Simulation summary

Compound, System, Theory, Remark, "log10(net TOF / s⁻¹) at 150 °C, without competing reactions", "log10(net TOF / s⁻¹) at 250 °C, without competing reactions", "log10(net TOF / s⁻¹) at 350 °C, without competing reactions"
amorphous SiO2 with 4.1 OH per 100 Å² of surface, "reaction O-H* + RuCp2 → O-Ru(C5H5)* + CpH (RuCp2 = bis(cyclopentadienyl)ruthenium) at a full inhibitor layer of acetic acid (bound by AcOH + OH* → C2H3O2* + H2O; 3.4 per nm²), less one molecule per cell,, 1.45 nm² slab cell, gas phase at 10 Pa", transition-state theory on r2SCAN+rVV10, not checked against measurements; one patch of a glass that a learned potential made; the slab has a lower form; with estimated vibrations, -21.1, -17.2, -14.6